First-principles data

Task: estimate the rev-vdW-DF2 result for CH2CH2OH* on CO-precovered Mo(110), 10.7 CO nm⁻² (surface cell area 1.12 nm²).
Answer: total net Bader charge summed over the adsorbate atoms -0.29 e, ΔΦ_ads -0.48 eV and ω_max of the adsorbate (harmonic) 3470 1/cm

Task: estimate the rev-vdW-DF2 result for BH3 adsorbed on Ir(111) precovered with 1.9 hfac per nm² (1.61 nm² cell, hfac: hexafluoroacetylacetonate).
Answer: total net Bader charge summed over the adsorbate atoms 0.10 e, ΔΦ_ads -0.09 eV and ω_max of the adsorbate (harmonic) 1812 1/cm

Task: estimate the rev-vdW-DF2 result for CHC adsorbed on Rh(111) precovered with 6.0 N per nm² (1.01 nm² cell) (remark: the layer has a lower arrangement that the search missed).
Answer: total net Bader charge summed over the adsorbate atoms -0.37 e, ΔΦ_ads -0.32 eV and ω_max of the adsorbate (harmonic) 3144 1/cm

Task: estimate the rev-vdW-DF2 result for C2H5* on CH2CHCHCH2-precovered Ru(0001), 2.0 CH2CHCHCH2 nm⁻² (surface cell area 1.02 nm²).
Answer: total net Bader charge summed over the adsorbate atoms -0.31 e, ΔΦ_ads -0.22 eV and ω_max of the adsorbate (harmonic) 3009 1/cm

Task: estimate the rev-vdW-DF2 result for RuF5 adsorbed on Al-terminated RuAl(100) precovered with 11.2 F per nm² (surface cell area 1.07 nm²) (remark: the surface itself rearranges; the layer rearranges into a higher form than its reference, and a lower one may exist).
Answer: total net Bader charge summed over the adsorbate atoms -2.65 e, ΔΦ_ads 0.44 eV and ω_max of the adsorbate (harmonic) 600 1/cm

Task: estimate the rev-vdW-DF2 result for Si3H8 adsorbed on the PF3-precovered (4.3 nm⁻²), Co/Si-terminated CoSi(100) surface (surface cell area 1.17 nm²).
Answer: total net Bader charge summed over the adsorbate atoms 0.11 e, ΔΦ_ads -0.23 eV and ω_max of the adsorbate (harmonic) 2198 1/cm